Calculated properties

When the band of the scissor of NH2 bonded to Hf and Si (3 modes per cell) at the reacting site before the step N-HfCl3* + NH3 → N-HfCl2(NH2)* + HCl (earlier: HfCl4 binds at N-H and loses Cl as HCl) on β-Si₃N₄(0001) with surface densities of 6.0 nm⁻² for NH₂ and 6.0 nm⁻² for NH (1.5 nm² per periodic cell) is calculated with GGA-PBEsol (remark: not checked against measurements; rough, from few k-points), the absolute IR intensity A per cell (E ∥ surface, both directions summed) is 19 km/mol.
When the band of the antisymmetric Hf-O stretch of O bonded to three Hf (mixed with the Hf-F stretch of F bonded to Hf; skeletal bend at Hf bonded to F and five O; one mode per cell) on amorphous HfO₂ with 6.7 × 10¹⁴ F atoms/cm² (1.2 nm² per periodic cell) is calculated with GGA-PBEsol (remark: not checked against measurements; one small patch, and a learned potential made the glass; rough, from few k-points), the absolute IR intensity A per cell (E ∥ surface, both directions summed) is 220 km/mol.
We ran GGA-PBEsol on the band of the bend of SiH bonded to three Si (the lower in wavenumber of 2 such; one mode per cell) at the reacting site before the step SiH3CH3(g) → SiH2CH3* + H* (at two bonded surface atoms (bare Si and bare Si)) on otherwise H-terminated Si(110) (1.3 nm² per periodic cell) (remark: not checked against measurements) and found that its per-cell infrared absorption intensity for light polarized normal to the surface is 0.3 km/mol.
We ran r2SCAN+rVV10 on the band of the Si-O stretch of OH bonded to Si (mixed with the motion of the slab's own bonds; the higher in wavenumber of 2 such; one mode per cell) at the reacting site before the step O-H* + O-HfCl3* → (O)2HfCl2* + HCl (earlier: HfCl4 binds at O-H and loses Cl as HCl) on amorphous SiO2 with 4.1 OH per nm² (1.5 nm² cell) (remark: not checked against measurements; one small patch, and a learned potential made the glass) and found that its per-cell infrared absorption intensity for light polarized normal to the surface is 6.3 km/mol.